{"compound": "α-B", "system": "Mn(B) (6-fold site), 1-in-48 replacement", "method": "DFT (r2SCAN)", "lattice constant a [Å]": 4.841, "lattice constant c [Å]": 12.71, "mean distance from the doped site to its 6 nearest neighbours [Å]": 2.081, "change in volume per atom [%]": 0.381}
{"compound": "GaAl₂PSb₂", "space_group": "Cm, No. 8", "system": "As(P), 1-in-6 replacement", "method": "HISS", "calculated widest gap near the Fermi level [eV]": 1.715, "calculated gap between filled and empty levels [eV]": 1.715}
{"compound": "Mg₃Ga₂Si₃N₈", "space_group": "P4̄, No. 81", "system": "V(Mg) (q = 0) (site 2 of 2), 32-atom simulation cell, with respect to the elemental phases", "method": "PET-OMat-S (machine-learned potential)", "defect formation energy [eV]": 5.74}
{"compound": "Y₄ScAg₅(101) slab", "space_group": "P4/mmm, No. 123", "system": "10.3-Å-thick slab", "method": "DFT (r2SCAN)", "work function [eV]": 3.49}
{"compound": "Pb2SeTe", "space_group": "P4/nmm", "system": "neutral Pb-on-Se antisite, 32-atom cell", "method": "mTASK", "remark": "doubtful: the moment doesn't fit the electron count, so bands are partly filled on this k-mesh", "net spin moment of the cell [μB]": 2.132, "largest spin moment on one atom [μB]": 0.405}
{"compound": "MgZn7O8", "space_group": "C2/m", "system": "neutral O vacancy (site 2 of 4), 48-atom cell, from the pure elements", "method": "DFT (r2SCAN)", "defect formation energy [eV]": 4.94}
{"compound": "Hf₂Ni₉Sn", "space_group": "P4/mmm, No. 123", "system": "V(Ni) (q = 0) (site 3 of 4), 48-atom simulation cell", "method": "DFT (PBEsol)", "density of states within about 0.4 eV of the Fermi level [states/eV per atom]": 0.359}
{"compound": "Mn₄Ir₃PtSn₄", "space_group": "P4̄3m, No. 215", "method": "TM", "remark": "not the ground state", "net moment [μB per atom]": 1.19}
{"compound": "V₃CrRh₂₀", "space_group": "Fmm2, No. 42", "method": "GAM", "remark": "doubtful: it includes the strain energy of another functional's geometry", "energy of formation [eV per atom]": -0.14}
{"compound": "Ir₅Ge₇", "space_group": "I4mm, No. 107", "system": "Ir(Ge) (q = 0) (5-fold site), 36-site supercell, μ_Ge at the Ge-rich limit", "method": "DFT (PBEsol)", "defect formation energy [eV]": 4.09}
{"compound": "NiCuSn₂", "space_group": "P3̄m1, No. 164", "method": "r2SCAN+rVV10", "density of states within about 0.2 eV of the Fermi level [states/eV per atom]": 0.373, "mean Fermi velocity [10⁵ m/s]": 8.995}
{"compound": "ScTiNi₄AlGa", "space_group": "Imm2, No. 44", "method": "DFT (r2SCAN)", "calculated band gap [eV]": 0.00}